Simulation summary

orthorhombic LiSiB₆ in Cmce | DFT-HSE06 | calculated minimum direct band gap: 2.90 eV
monoclinic LiInHfZrS₆ in C2 | DFT-HSE06 | calculated minimum direct band gap: 2.18 eV
sodalite-type tetracalcium trialuminate | r2SCAN+rVV10 | calculated minimum direct band gap: 4.46 eV
trigonal Ba₄Ta₂O₉ in P321 | DFT-HSE06 | calculated minimum direct band gap: 5.71 eV | calculated fundamental gap including spin–orbit effects: 5.61 eV
monoclinic La₃Ta₃N₈ in Pc | DFT-HSE06 | calculated minimum direct band gap: 0.54 eV | calculated fundamental gap including spin–orbit effects: 0.52 eV
trigonal YZn₂AuO₄ in P3̄m1 | DFT-HSE06 | calculated minimum direct band gap: 3.58 eV | calculated fundamental gap including spin–orbit effects: 2.55 eV
monoclinic Li₃BaCaPN₄ in P2₁ | PBE0 | calculated minimum direct band gap: 3.89 eV | mass density: 3.62 g/cm³ | energy relative to competing phases: 6 meV/atom
rhombohedral magnesium hexafluorostannate in R3̄ | DFT-HSE06 | calculated minimum direct band gap: 7.80 eV